First-principles data

Task: estimate the DFT (PBEsol) result for N migration by the interstitial mechanism in Nb (space group Im-3m) (path: the lowest for long-range travel) (remark: this method makes the host too soft in shear; an unconfirmed saddle; this method missed its lab check).
Answer: rate of change of the diffusion barrier with equibiaxial tensile strain in the (110) plane, lowest value over orientations -35 meV/%, dE_m/dε for in-plane biaxial strain, (110) plane (ε > 0 in tension, max. over orientations) 35 meV/%, (∂E_m/∂ε)_min over orientations, uniaxial stress along [100], tension positive -33 meV/% and upper limit over orientations of the slope of hopping barrier versus tensile strain, uniaxial loading along [100] 43 meV/%